Compound & Case & Functional & Remark & Calculated slab band gap before the recoil [eV] \\
\hline
chlorine-terminated silicon (111) surface (one Cl per topmost atom) after replacing 7.8 chlorine atoms per square nanometer with fluorine & recoil ejection of SiF from the surface, 1.15 nm² cell, 0 K, initial velocity along the outward normal given to the whole SiF unit, which is anchored by 3 Si-Si bonds and whose Si sits 1.61 Å below the top atom & r2SCAN meta-GGA & on a coarse k-mesh that may miss the band edges & 1.34 \\